Crystal & Space group & Method & Inverse screening length μ [Å⁻¹] \\
\hline
Ga₂SbSe₄ & No. 126 & a fit to the RPA's screening (on r²SCAN's bands) & 1.18 \\
BiAl(BO3)2 & R-3 & a fit to the RPA's screening (on r²SCAN's bands) & 1.42 \\
ZnAl₂GeN₄ & No. 31 & a fit to the RPA's screening (on r²SCAN's bands) & 1.40 \\
Ca3BN3 & P4/mmm & a fit to the RPA's screening (on r²SCAN's bands) & 1.34 \\
ZnGeTeO₆ & No. 149 & a fit to the RPA's screening (on r²SCAN's bands) & 1.48 \\
Cd₂ZnO₃ & No. 44 & a fit to the RPA's screening (on r²SCAN's bands) & 1.28 \\
2H-YCuO₂ & No. 194 & a fit to the RPA's screening (on r²SCAN's bands) & 1.33 \\
AgMg₂AlTe₄ & No. 121 & a fit to the RPA's screening (on r²SCAN's bands) & 1.12 \\
Ga₂GeSe & No. 122 & a fit to the RPA's screening (on r²SCAN's bands) & 1.18 \\
La3BiO7 & Cmcm & a fit to the RPA's screening (on r²SCAN's bands) & 1.37 \\
KCu2VS4 & Ama2 & a fit to the RPA's screening (on r²SCAN's bands) & 1.25 \\
LaZnSbO & No. 129 & a fit to the RPA's screening (on r²SCAN's bands) & 1.27 \\
HgCd₄Te₅ & No. 160 & a fit to the RPA's screening (on r²SCAN's bands) & 1.11 \\
La₃ScSe₆ & No. 148 & a fit to the RPA's screening (on r²SCAN's bands) & 1.20 \\
GaO & No. 44 & a fit to the RPA's screening (on r²SCAN's bands) & 1.26 \\
Ag₂CdGeSeS₃ & No. 8 & a fit to the RPA's screening (on r²SCAN's bands) & 1.24 \\
Mg₂Ga₂Te₂S₃ & No. 164 & a fit to the RPA's screening (on r²SCAN's bands) & 1.20 \\
BiZn2VO6 & P-1 & a fit to the RPA's screening (on r²SCAN's bands) & 1.36 \\
orthorhombic InS & No. 58 & a fit to the RPA's screening (on r²SCAN's bands) & 1.24 \\
Y₄Ti₃O₁₂ & No. 1 & a fit to the RPA's screening (on r²SCAN's bands) & 1.42 \\
NaCuZrS₃ & No. 62 & a fit to the RPA's screening (on r²SCAN's bands) & 1.26 \\
CaCdZn₂S₄ & No. 121 & a fit to the RPA's screening (on r²SCAN's bands) & 1.23 \\
Ag₃PSe₄ & No. 31 & a fit to the RPA's screening (on r²SCAN's bands) & 1.24 \\
LaY₃S₆ & No. 148 & a fit to the RPA's screening (on r²SCAN's bands) & 1.24 \\
Cu₂ZnSiTe₃S & No. 8 & a fit to the RPA's screening (on r²SCAN's bands) & 1.21 \\
Be₄Te₃Se & No. 115 & a fit to the RPA's screening (on r²SCAN's bands) & 1.23 \\
BaBS₃ & No. 14 & a fit to the RPA's screening (on r²SCAN's bands) & 1.19 \\
CsNaHfTe₃ & No. 63 & a fit to the RPA's screening (on r²SCAN's bands) & 1.11 \\
Ba₂ThSe₄ & No. 55 & a fit to the RPA's screening (on r²SCAN's bands) & 1.20 \\
ScAl₃N₄ & No. 8 & a fit to the RPA's screening (on r²SCAN's bands) & 1.38 \\
KLi₂As & No. 59 & a fit to the RPA's screening (on r²SCAN's bands) & 1.07 \\
MgHfO₃ & No. 148 & a fit to the RPA's screening (on r²SCAN's bands) & 1.45 \\